First-principles data

Within HSE, the (10-10) Sc4Zn3Si surface (R-3m) (4.0 Å thin film) (remark: doubtful: it includes the strain energy of another functional's geometry) is found to have a surface energy γ of 1.4 J m-2.
Mn2Ge (Fmmm) was studied in rev-vdW-DF2, where its net magnetic moment μ equals 1.7 μB/atom.